DFT results

## the reaction SiH3N(CH3)2* → N(CH3)2* + SiH3* on Si-terminated Mo3Si(110) precovered with 3.0 CO per nm², 1.35 nm² cell
rev-vdW-DF2 results
remark: this method missed its lab check on clean surfaces' barriers
activation barrier from the adsorbed reactant: 1.54 eV
energy of the transition state relative to the gas-phase reactant: -0.76 eV
energy of the transition state less that on the clean surface, both relative to the gas: -0.03 eV

## reaction Al(N(CH3)2)2(iPr-amd)* → Al(N(CH3)2)(iPr-amd)* + N(CH3)2* on Al-terminated NiAl(100), iPr-amd: N,N'-diisopropylacetamidinate
r²SCAN+rVV10//rev-vdW-DF2 results
remark: the same calculation in rev-vdW-DF2 missed its lab check
activation barrier from the adsorbed reactant: 0.64 eV
energy of the transition state relative to the gas-phase reactant: -2.64 eV

## reaction Ni(CH2CHCH2)(Cp)* → Ni(cyclo[CCHCHCHCH])(CH2CHCH2)* + H* on Ni/Si-terminated NiSi(111) precovered with 2.6 H per nm², 1.16 nm² cell
optB88-vdW//rev-vdW-DF2 results
remark: the same calculation in rev-vdW-DF2 missed its lab check on clean surfaces' barriers; the layer rearranges into a higher form than its reference, and a lower one may exist
activation barrier from the adsorbed reactant: 1.01 eV
energy of the transition state less that on the clean surface, both relative to the gas: 0.54 eV

## loss of one F atom from adsorbed MoOF4 to the Mo(110) surface, leaving MoOF3* and F*, at a zinc precoverage of 14.3 atoms per nm², 1.12 nm² cell
r²SCAN+rVV10//rev-vdW-DF2 results
remark: the same calculation in rev-vdW-DF2 missed its lab check on clean surfaces' barriers; DFT didn't follow the whole path
activation barrier from the adsorbed reactant: 0.89 eV
energy of the transition state relative to the gas-phase reactant: -1.06 eV

## the reaction AlClF2* → AlF2* + Cl* on Al/Ru-terminated RuAl(110)
optB88-vdW//rev-vdW-DF2 results
remark: the same calculation in rev-vdW-DF2 missed its lab check
activation barrier from the adsorbed reactant: 0.14 eV
energy of the transition state relative to the gas-phase reactant: -1.89 eV

## reaction Rh(EtCp)(cod)* → Rh(EtCp)* + cod* on Rh(111) precovered with 1.3 (EtCp) per nm², 1.57 nm² cell, cod: 1,5-cyclooctadiene
RPBE//rev-vdW-DF2 results
remark: DFT didn't follow the whole path; the reactant is unbound in this method, so this means little
activation barrier from the adsorbed reactant: 2.06 eV

## HCOOH* → CHOH* + O* on Ir(111) already carrying 2.9 × 10¹⁴ PF3/cm², 1.03 nm² cell
optB88-vdW//rev-vdW-DF2 results
remark: the same calculation in rev-vdW-DF2 missed its lab check on clean surfaces' barriers
activation barrier from the adsorbed reactant: 1.00 eV
reverse activation barrier from the separately adsorbed products: 0.75 eV
energy of the transition state less that on the clean surface, both relative to the gas: 0.02 eV

## the reaction Ru(CH2CHCHCH2)(PhEt)* → Ru(CH2CHCHCH)(PhEt)* + H* on Ru(0001) precovered with 7.5 NH per nm², 1.59 nm² cell, PhEt: ethylbenzene
RPBE//rev-vdW-DF2 results
remark: an adsorbate's ring lies on the surface, and has nearly left its metal; the layer has a lower arrangement that the search missed; the barrier may be far too high, as the path may not begin at the reactant's lowest pose; the reactant is unbound in this method, so this means little
activation barrier from the adsorbed reactant: 0.99 eV

## reaction C2H6* → 2 CH3* on Mo/Si-terminated tetragonal MoSi2(110)
RPBE//rev-vdW-DF2 results
remark: the reactant is unbound in this method, so this means little
activation barrier from the adsorbed reactant: 2.87 eV

## reaction SiH2Cl2* → SiHCl2* + H* on Si-terminated IrSi(011) (axes b < a < c) precovered with 2.5 CH2CHCH2 per nm², 1.57 nm² cell
optB88-vdW//rev-vdW-DF2 results
remark: the same calculation in rev-vdW-DF2 missed its lab check on clean surfaces' barriers
activation barrier from the adsorbed reactant: 0.79 eV
reverse activation barrier from the separately adsorbed products: 2.04 eV
energy of the transition state relative to the gas-phase reactant: 0.30 eV
energy of the transition state less that on the clean surface, both relative to the gas: 0.70 eV

## the reaction Al(N(CH3)2)3I* → Al(N(CH3)2)2I* + N(CH3)2* on Al/Cu-terminated θ-CuAl2(101)
optB88-vdW//rev-vdW-DF2 results
remark: the same calculation in rev-vdW-DF2 missed its lab check
activation barrier from the adsorbed reactant: 0.12 eV

## reaction ScCp2Cl* → Sc(cyclo[CCHCHCHCH])CpCl* + H* on Al/Sc-terminated Al3Sc(111) precovered with 6.9 Cl per nm², 2.03 nm² cell
optB88-vdW//rev-vdW-DF2 results
remark: the same calculation in rev-vdW-DF2 missed its lab check on clean surfaces' barriers; an adsorbed state may be short-lived
activation barrier from the adsorbed reactant: 1.24 eV

## CoH(PF3)4* dissociation to CoH(PF3)3* + PF3* on Si-precovered CoSi(100) (Co/Si termination, 15.4 Si adatoms nm⁻²), 1.56 nm² cell
rev-vdW-DF2 results
remark: this method missed its lab check on clean surfaces' barriers; the layer is metastable; a lower path, on which other bonds change too, may exist
activation barrier from the adsorbed reactant: 1.49 eV
reverse activation barrier from the separately adsorbed products: 2.09 eV
energy of the transition state relative to the gas-phase reactant: 0.82 eV

## the reaction Al(N(CH3)2)F2* → AlF2* + N(CH3)2* on Al-terminated D023-ZrAl3(110)
RPBE//rev-vdW-DF2 results
activation barrier from the adsorbed reactant: 0.73 eV
energy of the transition state relative to the gas-phase reactant: -0.94 eV

## the reaction SiClF3* → SiF3* + Cl* on Si-terminated HfSi(210) (axes b < c < a)
r²SCAN+rVV10//rev-vdW-DF2 results
remark: the same calculation in rev-vdW-DF2 missed its lab check
activation barrier from the adsorbed reactant: 0.22 eV
energy of the transition state relative to the gas-phase reactant: -0.34 eV

## reaction CuH* → Cu* + H* on Al/Cu-terminated η2-CuAl(001) (axes b < c < a)
optB88-vdW//rev-vdW-DF2 results
remark: the same calculation in rev-vdW-DF2 missed its lab check
activation barrier from the adsorbed reactant: 1.02 eV